Calculated properties

Compound, Space group, System, Functional, Volume [Å3/atom]
rhombohedral InGa4P5, "R3m, No. 160", -2% uniaxial strain parallel to [0001], MACE-MPA-0 (machine-learned potential), 22